Calculated properties

Task: estimate the hybrid DFT (HSE06) result for Cs2Rb2KNaAs2 (space group P3m1).
Answer: energy of mixing from Rb4KNaAs2 and Cs4KNaAs2 in the P-6m2 structure 5.864 meV/atom